First-principles data

SnPSe [Pnna] / r2SCAN+rVV10 / d_max from Sn to its first coordination shell: 2.571 Å
Zr2Pd2InBi [I-42d] / r2SCAN / bulk modulus K: 118 GPa
Ta2Nb9 [C2/m], [001] axis strained uniaxially by +3% / r2SCAN / unit-cell parameter a: 13.68 Å / b-axis lattice constant: 4.584 Å / lattice parameter c: 7.394 Å / crystallographic density Dx: 10.00 g cm⁻³ / mean nearest-neighbor separation: 2.816 Å / minimum distance from Nb to its nearest neighbors: 2.813 Å
TiVMn2S8 [P-1], 67% unlike-species pairs, P-1 ordering / rVV10 / net magnetization: 0.56 μB per atom